With GGA-PBE, we obtain for the CdSnSb2 (11-20) surface (R3m, No. 160) (9.4 Å film) a mean nearest-neighbour distance of 2.817 angstrom, a vertical distance between the film's topmost and bottommost nuclei of 8.142 angstrom and a shortest interatomic contact of 2.762 angstrom.
Calculations on the AgAl (10-11) surface (R-3m, No. 166) (5.1 Å film) with GGA-PBE yield a mean nearest-neighbour distance of 2.675 angstrom, a vertical distance between the film's topmost and bottommost nuclei of 4.002 angstrom and a shortest interatomic contact of 2.656 angstrom.
With GGA-PBEsol, we obtain for the TaNb2C3 (001) surface (I4/mmm, No. 139) (6.7 Å film) a mean nearest-neighbour distance of 2.151 angstrom, a vertical distance between the film's topmost and bottommost nuclei of 4.569 angstrom and a shortest interatomic contact of 2.075 angstrom.
With GGA-PBE, we obtain for the MgMn2Ir (100) surface (Ama2, No. 40) (9.0 Å film) (remark: not the ground state) a mean nearest-neighbour distance of 2.650 angstrom, a vertical distance between the film's topmost and bottommost nuclei of 7.278 angstrom and a shortest interatomic contact of 2.562 angstrom.